At the r2SCAN+rVV10 level, a short-circuited NiSi2(111)/Al0.67Sc0.33N(0001)/NiSi2(111) capacitor with a wurtzite film and Si-terminated electrodes (8 cation planes thick, ordered alloy with zigzag chains of the rarer cation, fluorite-type NiSi2 strained to fit the film, abrupt single-domain model, polarized from bottom to top, with one N vacancy in the outermost layer at the top interface, one per 83 Å², neutral cell) (remark: not checked against measurements) shows a number of electrons that the defect gives the bottom electrode's own atoms (Bader) of 0.12 and a number of electrons that the defect gives the top electrode's own atoms (Bader) of 1.26. At the r2SCAN+rVV10 level, (001)-oriented polar orthorhombic ZrO2 (space group Pca2_1) between short-circuited (110)-oriented iridium electrodes (8 cation planes thick, fcc Ir strained to fit the film, abrupt single-domain model, polarization counted from cubic fluorite, polarized from bottom to top, with one O moved from the film's outermost layer into the electrode at the bottom interface, one per 80 Å², neutral cell) (remark: not checked against measurements) shows a number of electrons that the defect gives the bottom electrode's own atoms (Bader) of 0.07, a number of electrons that the defect gives the top electrode's own atoms (Bader) of -0.05, a Bader charge of the moved O of -0.86 e and a depth of the moved O past the electrode's first metal plane of 2.40 Å.